- CaAu2Ge2 (I4/mmm), Ge 3d5/2 core electrons: HSE06 Fermi-referenced EB 28.92 eV
- FeSbSe (P21/c), at T = 600 K: r²SCAN phonon thermal conductivity 7.6 W m-1 K-1, phonon thermal conductivity of the isotopically pure crystal 7.7 W m-1 K-1, lattice thermal conductivity at a crystallite size of 100 nm 4.9 W m-1 K-1, lattice component of thermal diffusivity 3.4 mm²/s, isochoric heat capacity Cv 2.25 MJ/(m³ K), anharmonic phonon linewidth as a percentage of phonon frequency (weighted by heat capacity) 0.92
- melilite-type Sr2ZnGe2OS6: r²SCAN (remark: signs depend on the cell's orientation) piezoelectric stress coefficient e14 -0.17 C/m2, piezoelectric stress coefficient e36 -0.11 C/m2
- FeSi-type CrSi: r²SCAN frequency-pressure slope of the highest phonon mode 4.5 cm-1/GPa, −∂ln ν/∂ln V for the topmost phonon mode 1.57, min. Grüneisen γ (modes ≥ 50 cm-1) 0.66, K 158 GPa
- HfSn(PO4)2 (C2/m), free holes: r²SCAN + spin-orbit coupling 300 K Seebeck coefficient when doped to 1e+18 carriers per cubic centimeter 628 μV/K, 300 K Seebeck coefficient when doped to 1e+19 carriers per cubic centimeter 431 μV/K, 300 K Seebeck coefficient when doped to 1e+20 carriers per cubic centimeter 241 μV/K, 300 K Seebeck coefficient when doped to 1e+21 carriers per cubic centimeter 95 μV/K
- CuBeGaSe3 (Cm): r²SCAN orientationally averaged static dielectric constant ε(0) 10.0, mean polar phonon frequency 38 meV, ⟨ħω_ph⟩ 26 meV
- Ba2CdReO6 (Fm-3m): r²SCAN cell volume per atom 14 A^3/atom
- wurtzite InAs (P63mc), at 300 K: r²SCAN+rVV10 median free path of the heat carriers 370 nm, median heat-carrier speed 2.0 km/s, median phonon lifetime (heat-carrying modes) 180 ps
- LuCrO3 (Pnma), at 600 K: r²SCAN+U median free path of the heat carriers 33 nm, median heat-carrier speed 3.0 km/s, median phonon lifetime (heat-carrying modes) 8.9 ps
- CsHgBr3 (P3121): r²SCAN+rVV10 minimum Hg–Br interatomic distance 2.54 Å, minimum Cs–Br interatomic distance 3.70 Å
- Ag2Mg2TeO6 (C2/m): r²SCAN phonon free energy Fph(50 K) 66 meV per atom, phonon free energy Fph(100 K) 64 meV per atom, phonon free energy Fph(200 K) 54 meV per atom, phonon free energy Fph(298 K) 36 meV per atom, phonon free energy Fph(600 K) -54 meV per atom, phonon free energy Fph(1000 K) -228 meV per atom
- UO2(H2AsO4)2·H2O (C2/c), free holes: r²SCAN + spin-orbit coupling (remark: The holes are so heavy that they may hop rather than move in bands, which the calculation assumes) 600 K Seebeck coefficient when doped to 1e+18 carriers per cubic centimeter 740 μV/K, 600 K Seebeck coefficient when doped to 1e+19 carriers per cubic centimeter 542 μV/K, 600 K Seebeck coefficient when doped to 1e+20 carriers per cubic centimeter 343 μV/K, 600 K Seebeck coefficient when doped to 1e+21 carriers per cubic centimeter 142 μV/K
- FeHfSbO6 (P42nm), at T = 300 K: r²SCAN+U lattice thermal conductivity along the a axis 12 W m-1 K-1, phonon thermal conductivity along b 12 W m-1 K-1, c-axis phonon thermal conductivity kph 12 W m-1 K-1
- Gd4Al4O11 (Pm): r²SCAN and PBEsol peak electromechanical coupling k² of the shear thickness mode 0.6 %, largest thin-film piezoelectric coefficient e31,f 0.56 C/m2, largest energy harvesting figure of merit e31,f²/ε 1.4 GPa
- CsCoF3 (C2/m): r²SCAN+U root mean square displacement (RMSD) of Cs along the crystallographic a axis at 298 K 0.113 Å, rms displacement of Cs along the b axis at 298 K 0.114 Å, rms displacement of Cs along c at 298 K 0.130 Å, root mean square displacement (RMSD) of Co along the crystallographic a axis at 298 K 0.095 Å, rms displacement of Co along the b axis at 298 K 0.095 Å, rms displacement of Co along c at 298 K 0.090 Å
- Na2TiF6 (P321): r²SCAN (remark: signs depend on the cell's orientation) piezoelectric charge coefficient d11 1.8 pC/N, piezoelectric charge coefficient d14 4.9 pC/N